{"compound": "cubic HfTiMnFe", "space_group": "F-43m, #216", "method": "r2SCAN", "L*": 73, "a* value": -3, "CIE 1976 b* coordinate": 3, "C*": 4}
{"compound": "monoclinic Y4Fe2Ga5", "space_group": "P2/m, #10", "method": "r2SCAN", "elastic tensor component C11 [GPa]": 119, "elastic tensor component C12 [GPa]": 53.7, "elastic tensor component C13 [GPa]": 52.6, "elastic tensor component C22 [GPa]": 96.5, "elastic tensor component C23 [GPa]": 61.5, "elastic tensor component C33 [GPa]": 99.4}
{"compound": "monoclinic Ba2PbF8", "space_group": "Cm, #8", "method": "r²SCAN shifted to the HSE06 gap", "RI (long-wavelength limit)": 1.61, "electronic part of the relative permittivity (εel)": 2.60, "index of refraction n for 589 nm light": 1.63, "double refraction at long wavelengths": 0.017, "birefringence (λ = 589 nm)": 0.021, "Abbe value": 42}
{"compound": "monoclinic Rh4Sn3Sb", "space_group": "Pm, #6", "method": "r2SCAN", "Fermi-level density of states g(EF) in the presence of SOC [per eV per atom]": 0.46}
{"compound": "LiFeV(P2O7)2", "space_group": "P1", "method": "HSE06", "max abs(m) in Fe atomic spheres [μ_B]": 4.10, "max abs(m) in V atomic spheres [μ_B]": 0.80}
{"compound": "monoclinic Sc4Zr2Sn3N3", "space_group": "C2/c, #15", "method": "HSE06", "calculated band-gap energy [eV]": 0.0}
{"compound": "monoclinic AgAuSb4", "space_group": "P2_1/c, #14", "method": "r²SCAN+rVV10", "free-carrier plasma frequency [eV]": 4.53, "root-mean-square Fermi velocity [×10⁵ m/s]": 7.07, "resistivity–mean free path product (ρλ) [×10⁻¹⁶ Ω m²]": 18.1, "smallest principal plasma frequency [eV]": 4.44, "plasma frequency along the direction where it is highest [eV]": 4.66, "product of resistivity and electron mean free path along the most favourable axis [×10⁻¹⁶ Ω m²]": 17.1}
{"compound": "Fe(SO4)F", "space_group": "C2/c", "method": "r²SCAN+U", "mean Fe spin magnetic moment including the spin polarization it induces [μ_B]": 5}
{"compound": "orthorhombic CrFe5", "space_group": "Cmmm, #65", "method": "r2SCAN", "mean Bader charge on chromium atoms [e]": 0.42, "mean Bader charge on iron atoms [e]": -0.08}
{"compound": "monoclinic Zr10C9", "space_group": "C2/c, #15", "method": "r2SCAN", "elastic tensor component C46 [GPa]": -7.0}
{"compound": "orthorhombic Ca4AgZn3", "space_group": "Pmm2, #25", "method": "r2SCAN", "bulk modulus [GPa]": 36}
{"compound": "Sr2NiPtO6", "space_group": "P21/c", "method": "r²SCAN+U", "distance between the nearest platinum and oxygen atoms [angstrom]": 1.95, "distance between the nearest nickel and oxygen atoms [angstrom]": 2.04, "distance between the nearest strontium and oxygen atoms [angstrom]": 2.51}